DFT results

r2SCAN+rVV10 gives an O-vacancy defect near the HfO2(100) (orthorhombic)/SiO2 (amorphous) interface (1.9 Å into the amorphous SiO2 from interface 1, total charge 0, reaction: Si-Si + H2 → Si-H + H-Si) (remark: one path at one site in one model; may include a change elsewhere in the stack; the products have a lower arrangement; not checked against measurements) a final-state energy, EFS, with the bare neutral site and H2 in the gas phase as the energy zero of 0.46 eV.